First-principles data

Within LAK, MgCuPCl (#25) is found to have a theoretical band gap of 0.0 eV.

Within mBJ, Cs₂SnI₆ (cesium hexaiodostannate(IV)) (#225) is found to have a theoretical band gap of 0.8 eV.

Within LAK, Sn₂GeSi (#156) is found to have a theoretical band gap of 0.2 eV.

Within DFT (PBEsol), Rb₂CsScF₆ (#87) (biaxial ε∥ = -1.2%, (110) plane) is found to have a theoretical band gap of 6.1 eV.

Within r2SCAN+D3(BJ), vacancy-ordered double perovskite cesium hexabromostannate(IV) (#225) is found to have a theoretical band gap of 1.8 eV.

Within HSE06 hybrid DFT, zinc blende ZnTe (biaxial ε∥ = +1.2%, (001) plane) is found to have a theoretical band gap of 1.6 eV. Experimentally, unstrained ZnTe (cubic, F-43m) has a band gap of 2.26 eV (300 K).

In₆AlN₇ (#12) was studied in DFT (PBE) (remark: doubtful: the gap is so narrow that the bands may be crossed or inverted), where its theoretical band gap equals 0.1 eV.

Ga₂NAs (#115) was studied in r2SCAN meta-GGA, where its theoretical band gap equals 0.0 eV.

Within GW (G₀W₀@PBE), GaAl2PAs2 (P3m1) (-1% biaxial strain in the (0001) plane) is found to have a theoretical band gap of 1.7 eV.

In3P2As (P3m1) was studied in HSE06@PBE, where its theoretical band gap equals 0.9 eV.

WHfS₄ (#187) (+1.6% (0001) biaxial strain, out-of-plane dimension fixed) was studied in HSE06 hybrid DFT (remark: doubtful: the step to a band edge, which was taken from another method's bands, may not hold here), where its theoretical band gap equals 0.0 eV.

Within DFT (PBEsol), NiPtCuAl (#216) is found to have a theoretical band gap of 0.0 eV.